Computed values

NaGa4(112) surface [I4/mmm] by r2SCAN meta-GGA -> WF 3.90 eV
RbCaI3 [Pnma] by r2SCAN+rVV10 -> computed electronic band gap 3.88 eV